DFT results

[PBEsol] CoPdNi, (11-20) film, about 8 Å thick, with In for the outermost Pd: net magnetization = 0.84 μB/atom
[PBE] InN₅Sc₂Y₂ (I4/mmm): incompressibility = 166 GPa